At the RPBE on rescaled PBEsol geometries level, adsorbed Br* on the (0001) facet of Ru (ruthenium) (space group P63/mmc) (A step (close-packed, square microfacet) of the unreconstructed stepped (01-19) surface, 10.5 Å mean terrace width, A/B steps alternating, 1 Br every 8.1 Å along the step) (remark: the same calculation in r2SCAN+rVV10 missed its lab check) shows an E_terrace − E_step (total energies at the most stable site of each kind, positive if the step is preferred) of 0.29 eV, a change in step formation energy per unit length when Br moves from a terrace site to a step site of -36 meV/Å, a log₁₀(θ_step/θ_terrace) for the most favorable step and terrace sites in the dilute Boltzmann limit at 25 °C of 4.9, a log₁₀(θ_step/θ_terrace) for the most favorable step and terrace sites in the dilute Boltzmann limit at 200 °C of 3.1 and a log₁₀(θ_step/θ_terrace) for the most favorable step and terrace sites in the dilute Boltzmann limit at 400 °C of 2.2.